an adlayer of CH3C on Rh(111) (1.01 nm² cell) was studied in RPBE//rev-vdW-DF2, where its adsorbate formation energy averaged over the layer, 8.9 nm⁻², with chemical potentials set by CH₄(g) and H₂(g) equals 2.11 eV and its adsorbate formation energy averaged over the layer, 9.9 nm⁻², with chemical potentials set by CH₄(g) and H₂(g) equals 2.35 eV.
the aqueous cleavage of the Si-C bond of Si(OH)3-C≡CH (a cluster model of a low-k film, as made or after a plasma) by F⁻ (3 extra explicit H2O, [etchant] = 1 M, associative pathway) was studied in ωB97M-V/SMD//B3LYP-D4 (remark: this method missed its lab check; B3LYP-D4 and ωB97M-V disagree, so the saddle may be misplaced), where its electronic part (gas phase) of the Gibbs activation barrier at 25 °C equals -108.2 kJ mol⁻¹, its continuum solvation component of the Gibbs free energy barrier at 25 °C equals 82.3 kJ mol⁻¹, its ΔZPVE term in ΔG‡ (25 °C) equals 13.5 kJ mol⁻¹, its thermal enthalpy term in the activation free energy at 25 °C equals -4.5 kJ mol⁻¹ and its activation entropy term −TΔS‡ at 25 °C equals 64.2 kJ mol⁻¹.
Within r2SCAN with semicore states, a Zn atom (bonded to 4 O at 1.97 to 2.01 Å) in a-InGaZnO (In:Ga:Zn = 2:1:1) (quenched, defect-free, sample ID 5) (remark: such values missed their lab check; a learned potential made the glass) is found to have a ⁶⁷Zn quadrupolar coupling constant C_Q of -10.3 MHz.
Within r2SCAN, a Zn atom (bonded to 3 O; to 4 O without the defect; 2.62 Å from the defect) at an O vacancy holding two H (charge +2; as one H on metal and a hydroxyl; the missing O was bonded to 2 Ga and 2 Zn; nearest metals Ga at 1.8 Å, Ga at 1.9 Å, Zn at 2.6 Å, Zn at 3.4 Å and Zn at 3.6 Å) in reduced-density amorphous InGaZnO₄ (ρ = 5.24 g cm⁻³) (remark: such values missed their lab check; a learned potential made the glass; includes a lasting rearrangement of the glass) is found to have a ⁶⁷Zn quadrupolar coupling constant C_Q of 54.0 MHz and an asymmetry parameter of the nuclear quadrupole interaction of 0.44.